Calculated properties

| compound | symmetry | system | method | remark | result |
|---|---|---|---|---|---|
| FeTi₂O₅ | Cmcm | neutral vacant Fe site (Va_Fe), 48-atom cell | r2SCAN | - | total magnetic moment per cell 22 μB; highest spin moment of any atom 3.754 μB |
| Cu2Al2S3Se | C2 | - | r2SCAN | - | a 11.87 angstrom; b-axis lattice constant 5.366 angstrom; lattice parameter c 5.371 angstrom |
| FeCoPdNi | P4mm | - | PBEsol | - | elastic stiffness coefficient c12 76.96 GPa; elastic stiffness coefficient c13 166.9 GPa; elastic stiffness coefficient c33 300.9 GPa; elastic stiffness coefficient c44 131.0 GPa; highest spin moment of any atom 2.745 μB; VRH Poisson's ratio 0.300 |
| UNi₂Al₃ | Cmmm | - | BEEF-vdW | - | density of states within about 0.4 eV of the Fermi energy 0.942 states/eV per atom; highest spin moment of any atom 2.053 μB |
| ordered Ta₀.₇₅Nb₀.₂₅W | I4mm | - | r2SCAN | - | density of states within about 0.4 eV of the Fermi energy 0.690 states/eV per atom; alloy formation enthalpy from the P4/nmm parent compounds NbW and TaW 0.348 meV/atom |
| Ba2AgSbO6 | I4/m | - | MS0 | - | CBM effective mass 2.97 m₀ |
| InGaCl6 | - | sheet | PET-OMat-S (machine-learned potential) | doubtful: the cell and its end members may not have kept one structure | mixing energy relative to isostructural InCl₃ and GaCl₃ sheets 4.395 meV/atom |
| Ti3Zn3N | Fd-3m | - | r2SCAN+SOC | - | ΔE_f -0.81 eV atom⁻¹ |